1. LiCu7Ga8O16 (P1): DFT-r2SCAN volume per atom 11.7 Å³ per atom
2. tetragonal Tl$_9$NdTe$_6$ (I4/m): r2SCAN+rVV10 modulus of rigidity (G) 16 GPa, Young's modulus 41 GPa
3. LaCoIn4 (Cmcm), (112) surface: RPBE energy of nitrogen adsorption with the revised Perdew–Burke–Ernzerhof (RPBE) functional -0.57 eV
4. orthorhombic LaRu$_2$GeN (Cmcm): DFT-r2SCAN average surface energy γ$_{avg}$ of the Wulff particle 1.471 J m-2, percentage of total facet area from the dominant form in the equilibrium morphology 59 %, flatness of the crystal's equilibrium form 1, elongation of the Wulff shape 1.2, Wulff shape sphericity Ψ 0.93, 5 nm particle formation energy -0.517 eV atom⁻¹
5. rhombohedral BiSbTe$_3$ (R3m): rev-vdW-DF2 volume per atom 33.8 Å³ per atom
6. HfZr (P4/mmm): r2SCAN+rVV10 formation enthalpy 0.08 eV atom⁻¹
7. tetragonal MgBeSn$_2$P$_4$ (I$\bar{4}$): DFT-r2SCAN high-frequency dielectric constant ε$_∞$ (r2SCAN) 9.15
8. orthorhombic K$_2$Mg$_3$SnP$_4$ (C222): DFT-HSE06 formation enthalpy -0.59 eV atom⁻¹